Computed values

HSE06 hybrid DFT predicts that CdGeS (space group Pmn21) has a calculated smallest direct gap of 1.05 eV.
r2SCAN meta-GGA predicts that monoclinic Fe$_{4}$Ga$_{11}$Ge (space group P2/m) has an atomic volume of 15.6 Å³/atom.